{"formula": "diffusion of the pair of substitutional Si and a vacancy on Al sites along the (211) twin boundary in θ-CuAl2", "xc": "r2SCAN", "remark": "not checked against measurements", "defect segregation energy with respect to bulk CuAl₂ (negative = bound) [eV]": -0.61}